Task: estimate the ωB97M-V//r2SCAN+rVV10 result for bis(ethylcyclopentadienyl)ruthenium adsorbed on a full inhibitor layer of methanesulfonic acid (bound by MeSO3H + OH* → CH3SO3* + H2O; 3.4 per nm²) on amorphous SiO₂ with 4.1 OH/nm² (slab cell with a surface area of 1.45 nm²) (remark: not checked against measurements; one patch of a glass that a learned potential made; the slab has a lower form).
Answer: molecular adsorption energy (negative if bound) -0.87 eV

Task: estimate the r2SCAN meta-GGA result for N on O's site next to a vacancy of O in InGaZnO4 (space group P2/m) (with its cations ordered, on the O site with 2 Ga + 2 Zn neighbours at a mean 1.99 Å and the O site with 2 Ga + 2 Zn neighbours at a mean 1.99 Å, net spin 1 μB at charge +2 and 0 μB at charge +1, in a metastable form at charge +2) (remark: the pair isn't bound at some charges; one charge would lose its carrier to a band; such barriers missed their lab check, and real ones can be far lower).
Answer: height of the crossing point above the initial-state minimum in the configuration coordinate diagram, electron capture at q = +2 0.49 eV and classical hole capture barrier at charge +1 from the configuration coordinate diagram 0.24 eV

Q: What does HSE06 ΔSCF on r2SCAN+rVV10 geometries give for a Cl atom (bonded to Si of the surface) of reacted BCl3 (split into BCl2F (with F from the slab, with no bond to the surface) and Cl (on Si)) on Si(100)-(2×1), with one F on each dimer atom (coverage 0.85 per nm²) (remark: its lab check passed, but had no case like this; other products may be lower)?
A: The Cl 2p3/2 XPS peak position on a binding-energy scale zeroed at the adsorbate-free surface's vacuum level and calibrated with one measured line is 205.20 eV.

Q: What does HSE06 ΔSCF on r2SCAN+rVV10 geometries give for an F atom (bonded to 2 Hf of the surface) of reacted F2 (split into 2 × F (on Hf)) on bare monoclinic HfO2(-111) (coverage 0.76 per nm²) (remark: not checked against measurements; other products may be lower)?
A: The F 1s binding energy shift relative to F bonded to F in gas-phase F₂ is -6.94 eV.